Calculated properties

Formula	Space group	Theory	Result
BaSrNi2As4	Amm2	DFT-r2SCAN	states at the Fermi level per eV per atom of its element (Ba 5d) 0.17; states at the Fermi level per eV per atom of its element (Sr 4d) 0.13; states at the Fermi level per eV per atom of its element (Ni 3d) 0.49; states at the Fermi level per eV per atom of its element (As 4s) 0.030; states at the Fermi level per eV per atom of its element (As 4p) 0.30
ScPt3Zn2	P4/mmm, No. 123	DFT-r2SCAN	states at the Fermi level per eV per atom of its element (Sc 3d) 0.60; states at the Fermi level per eV per atom of its element (Pt 5d) 0.20; states at the Fermi level per eV per atom of its element (Zn 3d) 0.007
Ba2MgPt4Zn3	P-4m2	DFT-r2SCAN	states at the Fermi level per eV per atom of its element (Ba 5d) 0.41; states at the Fermi level per eV per atom of its element (Pt 5d) 0.17; states at the Fermi level per eV per atom of its element (Zn 3d) 0.006
TaPd2	Immm, No. 71	DFT-r2SCAN	states at the Fermi level per eV per atom of its element (Ta 5d) 0.97; states at the Fermi level per eV per atom of its element (Pd 4d) 0.21